Within DD-r²SCANH with spin-orbit coupling, ordered Sn$_{0.5}$Ge$_{0.5}$O$_{2}$ (P2$_{1}$/c) is found to have a smallest vertical gap relative to the band gap E$_{g}$, both from DD-r2SCANH of 0.00 eV. Within DD-r²SCANH with spin-orbit coupling, rock-salt MgSe (Fm$\bar{3}$m) is found to have a smallest vertical gap relative to the band gap E$_{g}$, both from DD-r2SCANH of 0.96 eV. YGeAsO$_{6}$ (P312) was studied in DD-r²SCANH with spin-orbit coupling, where its smallest vertical gap relative to the band gap E$_{g}$, both from DD-r2SCANH equals 0.27 eV. Cs$_{2}$BeGeTe$_{4}$ (Fddd) was studied in DD-r²SCANH with spin-orbit coupling, where its smallest vertical gap relative to the band gap E$_{g}$, both from DD-r2SCANH equals 0.15 eV. the magnesium palladium fluoride MgPdF$_{6}$ (R$\bar{3}$) was studied in DD-r²SCANH with spin-orbit coupling, where its smallest vertical gap relative to the band gap E$_{g}$, both from DD-r2SCANH equals 0.00 eV. CuAlTeSe (Cc) was studied in DD-r²SCANH with spin-orbit coupling, where its smallest vertical gap relative to the band gap E$_{g}$, both from DD-r2SCANH equals 0.00 eV. the magnesium iridium sulfide MgIr$_{2}$S$_{4}$ (Fd$\bar{3}$m) was studied in DD-r²SCANH with spin-orbit coupling, where its smallest vertical gap relative to the band gap E$_{g}$, both from DD-r2SCANH equals 0.02 eV. Within DD-r²SCANH, Al$_{2}$Si$_{7}$C$_{7}$N$_{2}$ (Pmn2$_{1}$) is found to have a smallest vertical gap relative to the band gap E$_{g}$, both from DD-r2SCANH of 0.03 eV. Within DD-r²SCANH with spin-orbit coupling, the beryllium tungsten oxide BeWO$_{4}$ (I4$_{1}$/amd) is found to have a smallest vertical gap relative to the band gap E$_{g}$, both from DD-r2SCANH of 0.18 eV. Within DD-r²SCANH with spin-orbit coupling, ilmenite-type ZnGeO$_{3}$ (R$\bar{3}$) is found to have a smallest vertical gap relative to the band gap E$_{g}$, both from DD-r2SCANH of 0.19 eV. Within DD-r²SCANH, MgBeSiO$_{4}$ (Pnma) is found to have a smallest vertical gap relative to the band gap E$_{g}$, both from DD-r2SCANH of 0.00 eV. Within DD-r²SCANH with spin-orbit coupling, Cu2S (Pn-3m) is found to have a smallest vertical gap relative to the band gap E$_{g}$, both from DD-r2SCANH of 0.00 eV. ordered Sr$_{0.5}$Ca$_{0.5}$O (P4/mmm) was studied in DD-r²SCANH with spin-orbit coupling, where its smallest vertical gap relative to the band gap E$_{g}$, both from DD-r2SCANH equals 0.00 eV. Within DD-r²SCANH with spin-orbit coupling, ordered Hg$_{0.5}$Cd$_{0.5}$O (R$\bar{3}$m) is found to have a smallest vertical gap relative to the band gap E$_{g}$, both from DD-r2SCANH of 0.02 eV. Within DD-r²SCANH with spin-orbit coupling, As2SeS2 (C2/c) is found to have a smallest vertical gap relative to the band gap E$_{g}$, both from DD-r2SCANH of 0.00 eV. the platinum tin oxide PtSnO$_{4}$ (P2/m) was studied in DD-r²SCANH with spin-orbit coupling, where its smallest vertical gap relative to the band gap E$_{g}$, both from DD-r2SCANH equals 0.00 eV. Be$_{4}$B$_{6}$O$_{12}$Se (I$\bar{4}$3m) was studied in DD-r²SCANH with spin-orbit coupling, where its smallest vertical gap relative to the band gap E$_{g}$, both from DD-r2SCANH equals 0.00 eV. Within DD-r²SCANH with spin-orbit coupling, HgGeF$_{6}$ (P4$_{2}$/m) is found to have a smallest vertical gap relative to the band gap E$_{g}$, both from DD-r2SCANH of 0.08 eV. Within DD-r²SCANH, CaCN2 (R-3m) is found to have a smallest vertical gap relative to the band gap E$_{g}$, both from DD-r2SCANH of 0.79 eV. LiAg$_{2}$SbSeS$_{3}$ (Pmn2$_{1}$) was studied in DD-r²SCANH with spin-orbit coupling, where its smallest vertical gap relative to the band gap E$_{g}$, both from DD-r2SCANH equals 0.00 eV. Within DD-r²SCANH with spin-orbit coupling, Cu2AuNbTe4 (P-42m) is found to have a smallest vertical gap relative to the band gap E$_{g}$, both from DD-r2SCANH of 0.65 eV. Within DD-r²SCANH with spin-orbit coupling, filled skutterudite CeFe4P12 (Im-3) is found to have a smallest vertical gap relative to the band gap E$_{g}$, both from DD-r2SCANH of 0.02 eV. the thallium vanadium oxide Tl$_{3}$VO$_{4}$ (I$\bar{4}$3m) was studied in DD-r²SCANH with spin-orbit coupling, where its smallest vertical gap relative to the band gap E$_{g}$, both from DD-r2SCANH equals 0.39 eV. Within DD-r²SCANH with spin-orbit coupling, Ra4Ba2Hf5TiO18 (P-3m1) is found to have a smallest vertical gap relative to the band gap E$_{g}$, both from DD-r2SCANH of 0.00 eV.